r²SCAN predicts that SnMoO4 (No. 65) (remark: doubtful: so small a gap may close between the k-points) has a theoretical E_g of 0.03 eV.

In experiments on BN (F-43m), the band gap is 6.4 eV (zincblende, 300 K, indirect). PBE gives BN (No. 216) a theoretical E_g of 4.47 eV.

HSE06@PBE gives ordered Ge0.25Si0.75 (No. 8) (-3% biaxial strain in the (001) plane) a theoretical E_g of 0.72 eV.

PBE0 gives alpha-Bi2SeO5 (Aem2) (remark: doubtful: the step to a band edge, which was taken from another method's bands, may not hold here) a theoretical E_g of 4.66 eV.

PBE gives Ge2STe (Pm) (+0.8% biaxial strain in the (001) plane) a theoretical E_g of 0.27 eV.

PBE0 predicts that Sn2SbNbO6 (No. 38) (on the lattice of Pb2SbNbO6) has a theoretical E_g of 3.22 eV.

PBE predicts that Hf5CN4 (No. 166) has a theoretical E_g of 0.00 eV.

PBE0 predicts that cubic perovskite CaHfO3 (Pm-3m) has a theoretical E_g of 6.05 eV.

PBEsol gives H2CdSnO4 (No. 6) a theoretical E_g of 1.08 eV.

revPBE+SOC predicts that zinc blende SnC (at 8 GPa) has a theoretical E_g of 0.90 eV.

GW (G0W0@PBE) predicts that MoWS3Se (No. 156) (+1.2% biaxial strain in the (0001) plane) has a theoretical E_g of 1.21 eV.

In the lab, ZrS2 (P-3m1) shows a band gap of 1.82 eV. r²SCAN gives ZrS2 (Pca21) a theoretical E_g of 1.24 eV.